Calculated properties

At the r2SCAN meta-GGA level, Ga2AlInP4 (gallium aluminum indium phosphide) (Amm2, No. 38) shows a density of 3.885 g/cc, a mean distance to the closest neighbouring atom of 2.386 Å, a unit-cell edge length a of 3.935 Å, a lattice constant b of 7.874 Å, a cell length c of 11.18 Å and an avg. NN distance at the In site (4 neighbors) of 2.501 Å. According to r2SCAN meta-GGA, LaPd2Al intermetallic (R-3m, No. 166) has a density of 7.525 g/cc, a mean distance to the closest neighbouring atom of 2.735 Å, a unit-cell edge length a of 4.393 Å, a cell length c of 15.00 Å and an avg. NN distance at the Al site (6 neighbors) of 2.609 Å. At the r2SCAN meta-GGA level, Na2Li2ZrO4 (C2/m) shows a density of 3.306 g/cc, a mean distance to the closest neighbouring atom of 2.043 Å, a unit-cell edge length a of 10.93 Å, a lattice constant b of 3.223 Å, a cell length c of 7.768 Å and a lattice angle β of the conventional cell of 127.8 degrees. At the r2SCAN meta-GGA level, MgPtPdSi (magnesium platinum palladium silicide) (Pmmm, No. 47) shows a density of 10.15 g/cc, a mean distance to the closest neighbouring atom of 2.643 Å, a unit-cell edge length a of 3.345 Å, a lattice constant b of 4.091 Å, a cell length c of 4.229 Å and an avg. NN distance at the Si site (12 neighbors) of 2.760 Å. According to r2SCAN meta-GGA, C2SSiV4 (P-6m2, No. 187) has a density of 5.335 g/cc, a mean distance to the closest neighbouring atom of 2.154 Å, a unit-cell edge length a of 3.042 Å, a cell length c of 11.18 Å and an avg. NN distance at the V site (3 neighbors) of 2.051 Å. At the HSE06 hybrid DFT level, Cs2Pt3Se4 (Fmmm) shows a density of 7.028 g/cc, a mean distance to the closest neighbouring atom of 2.768 Å, a unit-cell edge length a of 6.686 Å, a lattice constant b of 11.39 Å, a cell length c of 14.48 Å and an avg. NN distance at the Pt site (4 neighbors) of 2.466 Å. According to r2SCAN meta-GGA, Au4Zn intermetallic (I4/mmm, No. 139) has a density of 16.91 g/cc, a mean distance to the closest neighbouring atom of 2.777 Å, a unit-cell edge length a of 2.984 Å, a cell length c of 18.83 Å and an avg. NN distance at the Zn site (12 neighbors) of 2.795 Å. According to r2SCAN meta-GGA, CdPb3S2Te2 (Pmmm, No. 47) has a density of 7.398 g/cc, a mean distance to the closest neighbouring atom of 3.031 Å, a unit-cell edge length a of 4.391 Å, a lattice constant b of 6.107 Å, a cell length c of 8.816 Å and an average distance d_avg from S to the 6 nearest atoms of 3.095 Å. At the DFT (PBEsol) level, Mg4S2SeTe (Cm, No. 8) shows a density of 2.955 g/cc, a mean distance to the closest neighbouring atom of 2.512 Å, a unit-cell edge length a of 15.30 Å, a lattice constant b of 4.215 Å, a cell length c of 7.258 Å and a lattice angle β of the conventional cell of 117.9 degrees. At the r2SCAN meta-GGA level, TiRuAl2 (Fm-3m) shows a density of 5.825 g/cc, a mean distance to the closest neighbouring atom of 2.658 Å, a unit-cell edge length a of 6.139 Å and an avg. NN distance at the Ru site (8 neighbors) of 2.658 Å. Measurements on Ca3Al (amorphous) find a density of 1.8 g/cm³. According to DFT (PBEsol), Ca3Al intermetallic (Pm-3m, No. 221) has a density of 1.992 g/cc, a mean distance to the closest neighbouring atom of 3.514 Å, a unit-cell edge length a of 4.969 Å and an avg. NN distance at the Al site (12 neighbors) of 3.514 Å. According to r2SCAN meta-GGA, CsBeBr3 (Cmc21) has a density of 3.750 g/cc, a mean distance to the closest neighbouring atom of 2.470 Å, a unit-cell edge length a of 7.539 Å, a lattice constant b of 14.27 Å, a cell length c of 6.285 Å and a mean shortest distance from Br to any other atom of 2.174 Å. At the r2SCAN meta-GGA level, TaNbZn intermetallic (P4/nmm, No. 129) shows a density of 11.06 g/cc, a mean distance to the closest neighbouring atom of 2.782 Å, a unit-cell edge length a of 3.378 Å, a cell length c of 8.923 Å and an avg. NN distance at the Zn site (14 neighbors) of 2.971 Å. According to r2SCAN meta-GGA, C3NZr4 (Pm-3m, No. 221) has a density of 6.722 g/cc, a mean distance to the closest neighbouring atom of 2.340 Å, a unit-cell edge length a of 4.680 Å and an avg. NN distance at the Zr site (6 neighbors) of 2.340 Å. According to DFT (PBEsol), NbPtZn (Cmcm) has a density of 12.38 g/cc, a mean distance to the closest neighbouring atom of 2.619 Å, a unit-cell edge length a of 4.230 Å, a lattice constant b of 8.470 Å, a cell length c of 5.293 Å and an avg. NN distance at the Pt site (9 neighbors) of 2.688 Å. According to r2SCAN meta-GGA, Co2CuAl5 (Pm) has a density of 5.077 g/cc, a mean distance to the closest neighbouring atom of 2.451 Å, a unit-cell edge length a of 4.342 Å, a lattice constant b of 2.805 Å, a cell length c of 8.718 Å and a lattice angle β of the conventional cell of 103.0 degrees. At the r2SCAN meta-GGA level, Ta4RhCu (Cmmm) shows a density of 14.96 g/cc, a mean distance to the closest neighbouring atom of 2.747 Å, a unit-cell edge length a of 4.581 Å, a lattice constant b of 9.291 Å, a cell length c of 4.644 Å and an avg. NN distance at the Ta site (14 neighbors) of 2.965 Å. At the r2SCAN meta-GGA level, V6AlGe (vanadium aluminum germanide) (Amm2, No. 38) shows a density of 6.231 g/cc, a mean distance to the closest neighbouring atom of 2.545 Å, a unit-cell edge length a of 4.290 Å, a lattice constant b of 5.714 Å, a cell length c of 8.812 Å and an avg. NN distance at the Ge site (12 neighbors) of 2.699 Å. According to r2SCAN meta-GGA, Cu3Zn intermetallic (Pmm2, No. 25) has a density of 8.926 g/cc, a mean distance to the closest neighbouring atom of 2.550 Å, a unit-cell edge length a of 2.567 Å, a lattice constant b of 4.185 Å, a cell length c of 4.434 Å and an avg. NN distance at the Zn site (12 neighbors) of 2.565 Å. At the r2SCAN meta-GGA level, TaAl2Cu (P4/mmm) shows a density of 8.445 g/cc, a mean distance to the closest neighbouring atom of 2.730 Å, a unit-cell edge length a of 3.939 Å, a cell length c of 3.782 Å and an avg. NN distance at the Al site (12 neighbors) of 2.749 Å. At the r2SCAN+D3(BJ) level, STe2Zr (P2_1/m, No. 11) shows a density of 5.888 g/cc, a mean distance to the closest neighbouring atom of 2.633 Å, a unit-cell edge length a of 5.581 Å, a lattice constant b of 3.875 Å, a cell length c of 10.03 Å and a lattice angle β of the conventional cell of 100.3 degrees. At the r2SCAN+D3(BJ) level, ordered SnS1.5Se0.5 (C2/m, No. 12) shows a density of 4.721 g/cc, a mean distance to the closest neighbouring atom of 2.581 Å, a unit-cell edge length a of 16.15 Å, a lattice constant b of 3.703 Å, a cell length c of 12.45 Å and a lattice angle β of the conventional cell of 128.8 degrees. According to DFT (PBEsol), gadolinium indate (R-3c, No. 167) has a density of 7.994 g/cc, a mean distance to the closest neighbouring atom of 2.154 Å, a unit-cell edge length a of 5.793 Å, a cell length c of 13.72 Å and an avg. NN distance at the In site (6 neighbors) of 2.142 Å. According to r2SCAN meta-GGA, Cd4MgS4Te (I-4m2, No. 119) has a density of 4.563 g/cc, a mean distance to the closest neighbouring atom of 2.557 Å, a unit-cell edge length a of 4.250 Å, a cell length c of 29.41 Å and an avg. NN distance at the Mg site (4 neighbors) of 2.473 Å.